We ran HSE06+D3 on C6H4INO2 in No. 2 (P = 1.5 GPa) (remark: doubtful: two programs disagree under rVV10) and found that its hole mass (harmonic mean over directions) is 1.371 m_e. We ran r²SCAN on Zn6S2SeTe3 in No. 156 and found that its hole mass (harmonic mean over directions) is 0.303 m_e. We ran LDA on CsAg2AuS2 in C2/c (on the lattice of RbAg2AuS2) and found that its hole mass (harmonic mean over directions) is 0.492 m_e. When C10H14O4Pt in No. 2 is calculated with rVV10 (remark: doubtful), the hole mass (harmonic mean over directions) is 2.343 m_e. When strontium tin selenide (SrSnSe2) in No. 123 is calculated with vdW-DF, the hole mass (harmonic mean over directions) is 0.099 m_e and the energy relative to the Cm structure is 2.75 meV/atom. We ran r²SCAN on Tl5Br4I in No. 12 (remark: doubtful) and found that its hole mass (harmonic mean over directions) is 0.441 m_e. We ran HSE06+D3(BJ) on C12H18Cd2Cl4N6Te2 in No. 2 (remark: doubtful) and found that its hole mass (harmonic mean over directions) is 1.423 m_e. When potassium vanadium nitride (KVN2) in No. 227 is calculated with LDA (remark: doubtful), the hole mass (harmonic mean over directions) is 0.253 m_e. We ran r²SCAN on aluminum niobium oxide (AlNbO4) in No. 63 and found that its hole mass (harmonic mean over directions) is 1.342 m_e, its shear modulus (Hill average) is 51.98 GPa, its Young's modulus (Hill average) is 134.0 GPa, its Poisson's ratio (Hill average) is 0.288, its longitudinal speed of sound in a polycrystal is 6.351 km/s and its transverse speed of sound in a polycrystal is 3.463 km/s. We ran LDA on post-aragonite CaCO3 in No. 59 (P = 2 GPa) (remark: doubtful) and found that its hole mass (harmonic mean over directions) is 1.348 m_e. We ran TASK on rubidium aluminum phosphide (RbAlP) in No. 12 (uniaxially strained by -1.6% along [010]) and found that its hole mass (harmonic mean over directions) is 0.559 m_e. When β-PbO (ε_biax = +2.4% in the (100) plane) is calculated with rev-vdW-DF2, the hole mass (harmonic mean over directions) is 2.214 m_e, the energy relative to the unstrained cell is 5.424 meV/atom and the mean in-plane stress, positive in tension is 1.941 GPa.